We ran r²SCAN on interstitial Mo in monoclinic HfO2 (P21/c) (net spin 2 μB at charge +2 and 1 μB at charge +1, in a metastable form at charge +1) (remark: such values missed their lab check) and found that its ΔE_rel at q = +2, initial geometry q = +1 is 0.85 eV, its HR factor, q = +2, starting at the q = +1 geometry is 22, its energy of the effective phonon mode at charge +2, 1D configuration coordinate for the +2/+1 transition is 30 meV, its ΔE_rel at q = +1, initial geometry q = +2 is 0.83 eV, its HR factor, q = +1, starting at the q = +2 geometry is 22 and its energy of the effective phonon mode at charge +1, 1D configuration coordinate for the +2/+1 transition is 30 meV.

We ran DD-r2SCAN on a Si interstitial in β-Si3N4 (net magnetization 1 μB (q = -1), 0 μB (q = -2)) (remark: such values missed their lab check) and found that its ΔE_rel at q = -1, initial geometry q = -2 is 1.65 eV, its HR factor, q = -1, starting at the q = -2 geometry is 42, its energy of the effective phonon mode at charge -1, 1D configuration coordinate for the -1/-2 transition is 35 meV, its ΔE_rel at q = -2, initial geometry q = -1 is 0.96 eV, its HR factor, q = -2, starting at the q = -1 geometry is 23 and its energy of the effective phonon mode at charge -2, 1D configuration coordinate for the -1/-2 transition is 35 meV.

When a Se substitutional on O in α-quartz SiO2 (#154) (total magnetic moment 2 μB for q = +2 and 1 μB for q = +1, metastable configuration at q = +2) is calculated with HSE (remark: from an extrapolated curve; such values missed their lab check), the ΔE_rel at q = +2, initial geometry q = +1 is 2.19 eV.

When a silicon–carbon divacancy in 4H-SiC (Si on h and C on k, m = 2 μB at charge 0, m = 1 μB at charge -1, q = -1 in a metastable configuration) is calculated with HSE (remark: the spin is unsure; such values missed their lab check), the ΔE_rel at q = 0, initial geometry q = -1 is 0.33 eV, the HR factor, q = 0, starting at the q = -1 geometry is 5.6, the energy of the effective phonon mode at charge 0, 1D configuration coordinate for the 0/-1 transition is 50 meV, the ΔE_rel at q = -1, initial geometry q = 0 is 0.35 eV, the HR factor, q = -1, starting at the q = 0 geometry is 5.4 and the energy of the effective phonon mode at charge -1, 1D configuration coordinate for the 0/-1 transition is 55 meV.